Calculated properties

| Formula | Symmetry | Case | Theory | Result |
|---|---|---|---|---|
| Co-Ni-Cu compound Co3Ni4Cu | P3m1 | -1% (10-10) biaxial strain | MACE-MPA-0 (machine-learned potential) | strain energy Es 2.411 meV per atom; ⟨σ∥⟩ (tension positive) -3.563 GPa |
| GeSiN2O | Cc | +1% [010] uniaxial strain | PBEsol | strain energy Es 0.554 meV per atom; axial stress under uniaxial loading (tensile positive) 1.641 GPa |